Calculated properties

* SrAg3O4 (space group Pm-3n, cubic): r²SCAN O NQR frequency ν_NQR (highest line) 2.40 MHz
* K2LiVCl6 (space group Fm-3m, cubic): r²SCAN+U Cl NQR frequency ν_NQR (highest line) 9.71 MHz
* CeFe4As12 (space group Im-3, cubic): r²SCAN As NQR frequency ν_NQR (highest line) 57.3 MHz
* Cs2NaAlCl6 (space group Fm-3m, cubic): r²SCAN+rVV10 Cl NQR frequency ν_NQR (highest line) 11.2 MHz
* Ba2InPaO6 (space group Fm-3m, cubic): r²SCAN O NQR frequency ν_NQR (highest line) 0.297 MHz
* K2NaCo(NO2)6 (space group Fm-3, cubic): r²SCAN+U N NQR frequency ν_NQR (highest line) 3.22 MHz, EFG V_zz (O) -20.7 ×10²¹ V/m², oxygen electric field gradient (EFG) asymmetry parameter 0.61, size of the O NMR quadrupolar coupling C_Q 12.8 MHz, O NQR frequency ν_NQR (highest line) 3.61 MHz
* Cs2KAlCl6 (space group Fm-3m, cubic): r²SCAN+rVV10 Cl NQR frequency ν_NQR (highest line) 9.90 MHz
* Mn3Cr4CmO12 (space group Im-3, cubic): r²SCAN+U O NQR frequency ν_NQR (highest line) 1.06 MHz